Q: What does DFT (r2SCAN) give for Hf3Os3BeSi2 (P-62m)?
A: The V/N is 14.8 A^3/atom.

Task: estimate the hybrid DFT (HSE06) result for triclinic Pr10Si6O20CN6 (P-1) (remark: 4f levels left out).
Answer: theoretical minimum direct band gap 5.05 eV

Q: What does DFT (r2SCAN) give for tetragonal V3TiC4 (I4/mmm)?
A: The crystallographic density D_x is 5.62 g cm⁻³, the decomposition energy (negative if stable) is 62 meV atom⁻¹, the E_coh is 6.78 eV per atom and the Fermi-level density of states is 0.50 per eV per atom.

Task: estimate the r2SCAN linear response, mean field result for rhombohedral Os2SrO6 (R32).
Answer: Néel temperature in the mean-field approximation (linear response) 1030 K

Task: estimate the r2SCANh result for RbHg2F6 (P4/m).
Answer: magnetic moment 0.00 Bohr magnetons per atom

Q: What does r2SCANh give for orthorhombic AgRbO2 (Cmcm)?
A: The formation energy from the elements is -0.69 eV per atom.

Task: estimate the DFT (r2SCAN) result for rhombohedral CrCo3AgS5 (R3m).
Answer: formation energy from the elements -0.57 eV per atom

Q: What does r2SCAN+U+rVV10 give for monoclinic Ti2LiCl6 (C2)?
A: The maximum altermagnetic splitting ΔE_max is 0.07 eV, the average altermagnetic (AM) splitting of opposite-spin bands is 0.015 eV and the energy of the lowest non-altermagnetic order relative to the lowest altermagnetic order is 0.6 meV per magnetic atom.

Q: What does DFT (r2SCAN) give for hexagonal Au2LaCaGe2 (P-6m2)?
A: The K_0 is 71 GPa.

Q: What does hybrid DFT (HSE06) give for orthorhombic CdCaNa2Sb2 (Pmc2_1)?
A: The theoretical E_g is 0.98 eV.

Task: estimate the an optimally tuned hybrid (PBE-based) result for cubic Zn3MgSe4 (P-43m).
Answer: SR exact-exchange weight from optimal tuning 35.8 % and spread Ω of the Wannier function used in the optimal tuning 2.70 Å²

Q: What does DFT (r2SCAN) give for tetragonal Fe4Co5Ge3O16 (P-4m2)?
A: The formation energy from the elements is -1.49 eV per atom.